Calculated properties

Crystal & Symmetry & Method & Remark & Magnetization M [μB per atom] \\
\hline
Li5NCl2 & R-3m & r²SCAN+rVV10 & - & 0.00 \\
Ba1 Li2 P3 Pt3 & P-6m2 & PBEsol & - & 0.00 \\
Fe1 Se2 & Pa-3 & r²SCAN+rVV10 & - & 0.00 \\
Al3CrO4(OH)4 & R3m & r²SCAN+U+rVV10 & - & 0.00 \\
P1 Y2 & R-3m & r²SCAN+rVV10 & - & 0.00 \\
Au3 Cd5 & I4/mcm & r2SCAN & - & 0.00 \\
Ge1 H3 Rh1 Y2 & Amm2 & r2SCAN & - & 0.00 \\
Ag2 O4 W1 & Cc & r2SCAN & - & 0.00 \\
Nb1 Pb1 Se2 & P6$_3$/mmc & r2SCAN & - & 0.00 \\
Ca2 H7 Rh1 & R-3m & r2SCAN & - & 0.00 \\
O12 P2 Sb2 Si1 Te1 & P2$_1$/m & r²SCAN+rVV10 & - & 0.00 \\
Ag1 N1 O3 & C2/c & r²SCAN+rVV10 & - & 0.00 \\
Ag2 S6 Ta3 Te1 & Amm2 & r2SCAN & - & 0.00 \\
Ag3 La1 Y2 & P-3m1 & r2SCAN & - & 0.00 \\
CuScTe2 & P21/m & HSE06 & - & 0.00 \\
Cl3 Zr1 & C2/m & r²SCAN+rVV10 & - & 0.00 \\
B1 Os1 & I4$_1$md & r2SCAN & - & 0.00 \\
Be1 C1 Ca1 & P-6m2 & r2SCAN & - & 0.00 \\
Na3 P1 S2 Se2 & Fmm2 & r²SCAN+rVV10 & - & 0.00 \\
Cu4 Pd1 Zn2 & I4/mmm & r2SCAN & - & 0.00 \\
F2 H1 Pr1 & I4/mmm & r2SCAN & 4f moments left out & 0.00 \\
Bi1 O3 Sb1 & Pna2$_1$ & PBEsol & - & 0.00 \\
hexagonal Li$_3$Sb & - & r²SCAN+D4 & - & 0.00 \\
Ge1 Nb4 Re3 & Im-3m & r2SCAN & - & 0.00 \\